Computed values

interface between In(101) and TiO2(001) (brookite type) by r2SCAN+rVV10 with HSE06 band edges -> φBn 0.45 eV
Sr0.9Mg0.1O on a GaN substrate by r2SCAN with hybrid band edges (remark: a learned potential made the glass; this method failed a lab check: barrier for electrons) -> conduction-edge offset (Sr0.9Mg0.1O relative to GaN) 0.931 eV
ScNi on β-Ga2O3(001) by r2SCAN with HSE06 band edges (remark: this method failed its lab check) -> φBn -0.08 eV, φBp 4.27 eV
La on 3C-SiC(001) by r2SCAN with HSE06 band edges (remark: this method failed its lab check) -> φBn 0.56 eV, φBp 1.67 eV
orthorhombic CaNb2O4(010) covered by cubic Cu3Au(110) by r2SCAN+rVV10 with HSE06 band edges (remark: this method failed a lab check: a barrier's change between two metals on one substrate) -> φBn 2.06 eV, φBp 0.03 eV
LaSi/SiGe(110) by r2SCAN with HSE06 band edges -> φBn 0.54 eV, φBp 0.50 eV
Ti2AlC/InP(001) by r2SCAN with HSE06 band edges (remark: this method failed a lab check: a barrier's change between two contacts on one III–V crystal; this method failed a lab check: a barrier's change between two nitrides or other such compounds on Si or Ge) -> φBn 0.19 eV, φBp 1.15 eV
Ti0.6Al0.4O1.8 on a Ge substrate by r2SCAN with hybrid band edges (remark: a learned potential made the glass; this method failed its lab check) -> conduction-edge offset (Ti0.6Al0.4O1.8 relative to Ge) 1.26 eV, valence-edge offset (hole barrier) 3.468 eV
interface between Cu3Au(111) and B-type pentoxide-type Ta2O5(100) by r2SCAN+rVV10 with HSE06 band edges -> φBn 0.58 eV
orthorhombic MoO3(100) covered by cubic HfB12(111) by r2SCAN+rVV10 with HSE06 band edges (remark: this method failed a lab check: a barrier's change between two metals on one substrate) -> φBn 0.23 eV, φBp 2.97 eV
NbSn2/SiGe(110) by r2SCAN with HSE06 band edges (remark: this method failed its lab check) -> φBn 0.63 eV, φBp 0.40 eV
cubic CaS(100) covered by body-centered tetragonal In(101) by r2SCAN+rVV10 with HSE06 band edges (remark: this method failed a lab check: a barrier's change between two metals on one substrate) -> φBn 1.09 eV, φBp 2.30 eV